Calculated properties

| crystal | space group | system | theory | remark | result |
|---|---|---|---|---|---|
| NiSi(010) (Pnma, b < a and b < c) with 0.9 O atoms per nm² adsorbed on the clean surface | - | reaction O(g) → O(surface), in-plane supercell area: 1.13 nm2 | r2SCAN+rVV10 | not checked against measurements; a rebuilt layer, which a real surface needn't reach; the starting surface has a lower form | mean reaction energy (from zero up to this coverage) -6.61 eV |
| SiCl2* dissociation to SiCl* + Cl* over Si-precovered, Si-terminated Mo3Si(110) (14.8 adatoms/nm²) | - | periodic surface cell of 1.35 square nanometres | harmonic transition-state theory on optB88-vdW//rev-vdW-DF2 | the same calculation in rev-vdW-DF2 missed its lab check on clean surfaces' barriers; the surface itself rearranges; the layer rearranges into a higher form than its reference, and a lower one may exist; the layer has a lower arrangement that the search missed | log10 of the backward rate constant in s⁻¹ (300 °C, per site at unit coverages) 6.1 |
| Ge-doped tetragonal Hf0.75Zr0.25O2 (P42/nmc) with 3.12% of the cation sites substituted | - | cell and ions relaxed to zero stress, single Hf23Zr8GeO64 SQS cell | DFT-LDA | not checked against measurements | mean optical permittivity 5.29 |
| elementary step HCHO* → CH2* + O* on Ir(111) precovered with 1.9 cyclopentadienyl groups per nm² | - | periodic surface cell of 1.61 square nanometres | rev-vdW-DF2 | this method missed its lab check on clean surfaces' barriers; the layer has a lower arrangement that the search missed; any barrier to entering the layer is left out | energy of the transition state relative to the gas-phase reactant 0.00 eV |
| hydroxylated bixbyite In2O3(111) surface with a bridging OH density of 3.4 nm⁻² | - | reaction O-H* + InMe2Cl → O-InMeCl* + CH4 (first ligand exchange), 1.78 nm² simulation cell | transition-state theory on ωB97M-V//r2SCAN+rVV10 | r2SCAN+rVV10 missed its lab check on barriers; a higher saddle may lie on the way | log10 of the rate constant of crossing the barrier in s⁻¹ (from the adsorbed state, 100 °C) -7.1; log10 of the rate constant of crossing the barrier in s⁻¹ (from the adsorbed state, 200 °C) -2.5; log10 of the rate constant of crossing the barrier in s⁻¹ (from the adsorbed state, 300 °C) 0.4; log10 of the rate constant of crossing the barrier in s⁻¹ (from the adsorbed state, 400 °C) 2.5 |
| single Ir adatom on hydroxylated monoclinic HfO2(-111), with 2.3 terminal OH and 2.3 bridging OH per nm² | - | including reactive configurations with the surface | DFT (PBEsol) | the same calculation in r2SCAN+rVV10 missed its lab check; it reacts with the surface, and a lower structure may well be missing | binding energy against the free atom (positive if bound) 4.71 eV |
| diamond cubic Si | - | (Au_Si–Se_Si) defect complex, charge 0, spin 1/2, about Cs symmetry, nucleus: Si with 4 Si at 2.32 to 2.36 Å, 3.84 Å from the atom with the most spin, mean of 2 alike | PBEsol on HSE06 geometries | not a gapped ground state in this method; sensitive to the k-mesh | net spin on the atom (in its Voronoi cell) 0.017 electrons |
| amorphous InGaZnO4 surface at a coverage of 6.9 OH per nm² | - | surface Ga atom (bonded to 4 O; 4.7 Å below the adsorbate-free surface's top heavy atom) beside the adsorbed product of the step O-H* + O-AlCl2* → (O)2AlCl* + HCl (earlier: AlCl3 monomer binds at O-H and loses Cl as HCl), adsorption density 0.86 nm⁻² | r2SCAN on r2SCAN+rVV10 geometries | one small patch, and a learned potential made the glass; the surface is metastable, as it has a lower form; the product may have lower forms | Bader charge of Ga (ground state) 1.90 e; Bader charge of Ga (with the core hole, counting its charge) 2.28 e |
| Ga2O3 (amorphous) | - | Ga atom (bonded to 4 O at 1.83 to 1.95 Å), pristine, quenched model 5 | DFT (r2SCAN) | such values missed their lab check; a learned potential made the glass | quadrupole coupling C_Q of ⁷¹Ga 19.3 MHz; field-gradient asymmetry η 0.33 |
| 4H-SiC | P63mc | Cl on C's site, 4H polytype, hexagonal (h) C site, charge +3 | PBEsol (partly with r2SCAN force constants) + T-matrix | not checked against measurements; the defect's scattering is probably a little low; a charged defect's resonance can depend on the cell's size; from a small supercell, whose images affect the defect strongly | lowest resonant phonon-scattering frequency (sharp or broad, from the scattering phase shifts) 6.5 THz |
| strontium and niobium co-doped tetragonal-phase ZrO2 (P42/nmc), at 3.12% and 6.25% of cation sites, respectively | - | cell and ions relaxed to zero stress, single Zr29Nb2SrO64 SQS cell | DFT (PBEsol) | the same calculation in r2SCAN+rVV10 missed its lab check | mean static permittivity (at fixed strain) 46.2; lowest principal static permittivity (at fixed strain) 22.1; middle principal static permittivity (at fixed strain) 55.9; highest principal static permittivity (at fixed strain) 60.7 |
| B at the coincidence interface of Ru(0001) with β-Si3N4(0001) | - | one solute atom per 1.58 nm², matched at 25:3 surface cells, rotated by 30°, Si3N4 strained by 2.6% and 2.6% | RPBE | the same calculation in r2SCAN missed its lab check; an idealized interface, with no sites tried inside the Si3N4; a lower, rearranged form isn't counted; the fracture surfaces are metastable; includes a transfer of charge that parted faces wouldn't have | Rice-Wang change in the work of separation per solute atom (negative if embrittling) (solute on the Si3N4 fracture surface) 0.60 eV |
| wurtzite AlN | P63mc | Y on Al's site, charge +1, spin 1/2, about Cs symmetry, nucleus: Y with 5 N at 2.14 to 2.84 Å, part of the defect, 2.21 Å from the atom with the most spin | r2SCAN on HSE06 geometries | the isotropic part lacks core polarization | isotropic ⁸⁹Y hyperfine coupling a -0.78 MHz; axial ⁸⁹Y hyperfine coupling b (A∥ = a + 2b) -13.9 MHz |
| amorphous phase of GeS2 | - | one CH4 molecule, single-cell bottleneck, center-to-nearest-atom distance 2.02 Å in the pristine glass, closest approach 2.69 Å between H and S, evaluated at the transition state | r2SCAN+rVV10 | a learned potential made the glass; the top is approximate, as no saddle converged | Bader charge of the molecule -0.02 e; longest bond length in the molecule 1.091 Å; largest displacement of an atom of the glass 1.76 Å; strain energy of the glass 0.62 eV |
| Ce_Zn-doped MgZnO2 (Pmc21) at 6.25% site fraction, 1.3×10²¹ Ce/cm³ | - | ordered alloy, neutral dopants in a periodic supercell, undoped r2SCAN lattice parameters, without SOC | HSE06 on r2SCAN geometries | not checked against measurements | Fermi level above the conduction band edge (undoped host with as many electrons in rigid bands) 1.103 eV; density of states at the Fermi level (undoped host with as many electrons in rigid bands) 2.2e+21 per eV per cm³ |
| CH3C(CH)O* dissociation into CH3CO* and CH* on Pt(111) | - | - | rev-vdW-DF2 | - | C-C distance in the transition state (breaking bond) 1.80 Å; magnitude of the transition state's imaginary frequency (rigid slab) 529 cm-1; net Bader charge on the adsorbate in the transition state -0.29 e; zero-point correction to the forward barrier -0.10 eV |
| Mo substituting for Si near the interface of amorphous SiO2 on single-layer MoS2 | - | z = 5.3 Å into a-SiO2 (z = 0 at interface 2), bonding neighbors: 4 O | HSE06+D3(BJ) | one site in one model; this method missed its lab check; includes rebonding | vertical level above valence band of monolayer MoS2 (charge +1 to 0) 1.83 eV; relaxation energy after the vertical transition (charge +1 to 0) 1.13 eV; vertical level above valence band of monolayer MoS2 (charge 0 to +1) 0.02 eV; relaxation energy after the vertical transition (charge 0 to +1) 0.67 eV; mass-weighted displacement ΔQ between the charge states (+1/0) 7.9 amu^½ Å |
| amorphous Ga-Zn oxide (Ga:Zn = 2:1) | - | Ga atom (bonded to 4 O; 2.44 Å from the defect) at interstitial H (charge -1; as a hydroxyl; nearest metals Ga at 2.4 Å, Ga at 2.4 Å, Ga at 2.6 Å, Ga at 2.9 Å and Ga at 3.0 Å) | LAK on r2SCAN geometries | such values missed their lab check; a learned potential made the glass; metals trap two of the electrons; includes a lasting rearrangement of the glass | quadrupole coupling C_Q of ⁷¹Ga 22.4 MHz |
| the reaction AlH3(N(CH3)3)* → AlH3* + N(CH3)3* on Al/Ni-terminated NiAl(110) precovered with 2.4 dmap per nm² | - | 1.64 nm² cell, dmap: 1-dimethylamino-2-propoxide | RPBE//rev-vdW-DF2 | the layer has a lower arrangement that the search missed; the barrier may be far too high, as the path may not begin at the reactant's lowest pose; the clean surface's cell may differ in width; the clean surface's value is doubtful | energy of the transition state less that on the clean surface, both relative to the gas 0.86 eV |
| diamond-cubic Ge | Fd-3m, No. 227 | (Bi_Ge–O_i) defect complex, N↑ − N↓ equivalent to 1 μB at q = 0 and 0 μB at q = -1 | hybrid DFT (HSE06) | one charge is never the lowest (negative U); the pair isn't bound at some charges; such values missed their lab check | emission width at 0 K (hole capture at charge -1) 0.09 eV |
| single Nb atom adsorbed at a close-packed step of Mo(110) | - | - | transition-state theory on PBEsol with r2SCAN+rVV10's prefactor | the same calculation in r2SCAN+rVV10 missed its lab check on barriers | rate per path of descending the step by a hop (25 °C) 2.2e-14 s⁻¹; rate per path of descending the step by a hop (100 °C) 3.8e-09 s⁻¹; rate per path of descending the step by a hop (250 °C) 0.0037 s⁻¹; rate per path of descending the step by a hop (400 °C) 7.6 s⁻¹ |
| Al7BN8 | Cm, No. 8 | Pt_Al defect, chemically ordered alloy, 4b site, 4 N neighbors, mean bond length 1.90 Å | DD-RSH-CAM | spin-orbit coupling matters here, and is left out; less sure for a partly filled d or f shell | transition level above valence band (+1/0) 2.44 eV; transition level below conduction band (+1/0) 3.46 eV; transition level above valence band (0/-1) 3.09 eV; transition level below conduction band (0/-1) 2.80 eV; transition level above valence band (-1/-3) 4.03 eV; transition level below conduction band (-1/-3) 1.86 eV |
| a-In–Ga–Zn–O with cation ratio In:Ga:Zn = 1:3:2 | - | O atom (bonded to 2 Ga and 1 Zn; 3.87 Å from the defect) at an O vacancy with one H 2.6 Å away (charge -1; as H on metal; the missing O was bonded to 1 Ga and 3 Zn; the metals nearest to the vacant site are Ga at 1.5 Å, Zn at 1.7 Å, Zn at 1.8 Å, Zn at 3.0 Å and Ga at 3.3 Å) | DFT (r2SCAN) | not checked against measurements; a learned potential made the glass; metals trap two of the electrons, and in HSE06 such forms are almost never as stable as charge +1; without the cell's charged background, about 0.2 eV higher per unit of positive charge; with the core hole its sign may differ | initial-state O 1s binding-energy shift (relative to its element's mean in the defect-free film) -0.07 eV; initial-state O 1s binding-energy shift (relative to the same atom without the defect) 0.07 eV |
| La-doped polar orthorhombic HfO2 (Pca2₁) with La on 6.25% of cation sites and charge-compensating vacancies on 1.56% of O sites | - | 0% biaxial strain relative to the polar phase's (111) plane, lowest-energy orientation for this phase, one Hf30La2O63 SQS cell | HSE06 on r2SCAN+rVV10 geometries | not checked against measurements | highest filled level relative to the polar Pca21 film's (aligned at the anions) 0.00 eV; lowest empty level relative to the polar Pca21 film's (aligned at the anions) 0.00 eV |
| amorphous In-Zn-O with In:Zn = 1:2 | - | O atom (bonded to 2 In and 2 Zn; 2.93 Å from the defect) at an O vacancy (charge 0; the missing O was bonded to 1 In and 3 Zn; nearest metals Zn at 1.7 Å, In at 2.4 Å, Zn at 2.4 Å, Zn at 2.7 Å and Zn at 3.0 Å) | DFT (r2SCAN) | such values missed their lab check; a learned potential made the glass | quadrupole coupling C_Q of ¹⁷O -1.71 MHz; field-gradient asymmetry η 0.47 |
| a-In–Ga–Zn–O with cation ratio In:Ga:Zn = 4:1:1 | - | Ga atom (bonded to 4 O; 2.48 Å from the defect) at interstitial H (charge -1; as a hydroxyl; nearest metals Ga at 2.5 Å, Ga at 2.5 Å, In at 2.6 Å, In at 2.7 Å and In at 2.8 Å) | DFT (r2SCAN) | not checked against measurements; a learned potential made the glass; the structure isn't a minimum in HSE06; metals trap two of the electrons, and in HSE06 such forms are almost never as stable as charge +1; without the cell's charged background, about 0.2 eV higher per unit of positive charge; with the core hole its sign may differ | initial-state Ga 1s binding-energy shift (relative to its element's mean in the defect-free film) -0.13 eV; initial-state Ga 1s binding-energy shift (relative to the same atom without the defect) -0.15 eV |
| Cl* on Si-terminated NbSi2(10-12) pre-covered with 5.2 Cl nm⁻² | - | periodic surface cell of 1.53 square nanometres | rev-vdW-DF2 | - | shortest bond from adsorbate Cl to surface Si 2.11 Å |
| a-In–Ga–Zn–O with cation ratio In:Ga:Zn = 1:4:1 | - | O atom (neighbours Ga at 1.84 Å (which has 3 O), Ga at 2.11 Å (4 O), Ga at 2.16 Å (6 O), Ga at 2.19 Å (5 O); 2.23 Å from the defect) at an O vacancy holding one H (charge -1; as H on metal; the missing O was bonded to 1 In and 3 Ga; nearest metals Ga at 1.8 Å, Ga at 2.0 Å, In at 2.5 Å, Ga at 2.5 Å and Ga at 3.1 Å) | HSE06 ΔSCF on r2SCAN geometries | not checked against measurements; a learned potential made the glass; metals trap two of the electrons, and in HSE06 such forms are almost never as stable as charge +1; without the cell's charged background, about 0.2 eV higher per unit of positive charge | core-level O 1s binding-energy shift (relative to its element's mean in the defect-free film) -0.61 eV |
| amorphous phase of TiSi2O6 | - | one Cl2 molecule, at one cell's bottleneck, in a ring of 1 Ti, 5 Si and 6 O atoms, centred 1.86 Å from the nearest atom of the undisturbed glass, closest contact Cl to O 2.69 Å | transition-state theory on r2SCAN+rVV10 | not checked against measurements; a learned potential made the glass; may hold only below about 10^3 Pa; for the intact gas, which may also react with the glass; uncertain by an order of magnitude or more; a real film may be far more permeable | log10 of the permeability in mol/(m s Pa) (that cell's, dilute gas, 25 °C) -50.2 |
| amorphous In-Ga-O with In:Ga = 2:1 | - | O atom (bonded to 2 In and 1 Ga; 3.80 Å from the defect) at interstitial H (charge -1; as H on metal; nearest metals In at 1.8 Å, In at 2.0 Å, Ga at 2.7 Å, In at 3.5 Å and In at 3.6 Å) | DFT (r2SCAN) | not checked against measurements; a learned potential made the glass; usually not the lowest form at this charge; includes a lasting rearrangement of the glass; without the cell's charged background, about 0.2 eV higher per unit of positive charge; with the core hole its sign may differ | initial-state O 1s binding-energy shift (relative to its element's mean in the defect-free film) -0.31 eV; initial-state O 1s binding-energy shift (relative to the same atom without the defect) 0.07 eV |
| step Mo(N(CH3)2)4(NH3)* -> Mo(N(CH3)2)4(NH2)* + H* on the Mo/N-terminated β-Mo2N(001) slab | - | - | harmonic transition-state theory on rev-vdW-DF2 | this method missed its lab check on barriers; the barrier may be far too high, as the path may not begin at the reactant's lowest pose; only an estimate, as no saddle converged | log10 of the forward rate constant in s⁻¹ (200 °C) 10.0; log10 of the forward rate constant in s⁻¹ (300 °C) 10.5; log10 of the forward rate constant in s⁻¹ (400 °C) 10.8; log10 of the backward rate constant in s⁻¹ (300 °C, per site at unit coverages) -2.4 |
| gallium- and gadolinium-codoped wurtzite AlN, with 8.33% and 8.33% of cation sites occupied, respectively | - | stress-free, one Al40Ga4Gd4N48 SQS, most favourable unconstrained ferroelectric reversal path identified in a cell of 48 f.u. | r2SCAN+rVV10 | 4f levels left out | volume per cation site (at the transition state) 22.50 Å³; c/a ratio (at the transition state) 1.619; calculated band gap (at the transition state) 3.5 eV |